{"compound": "PbSnO₃", "space_group": "Amm2, No. 38", "system": "-3% uniaxial strain along [001]", "method": "GGA-PBE", "maximum distance from Sn to its first-shell neighbors [Å]": 2.106, "average strain perpendicular to the loading direction [%]": 0.738}